Computed values

HSE run on Heusler TiCu₂Al, Cr-for-Ti substitution, 1 in 8 finished: substitution energy E_sub = 0.91 eV
r²SCAN run on Ti-Pt-Al compound Ti₆Pt₇Al₁₆ in Fm3̄m, cubic, Au-for-Pt substitution (site 1 of 2), 1 in 7 finished: substitution energy E_sub = 2.04 eV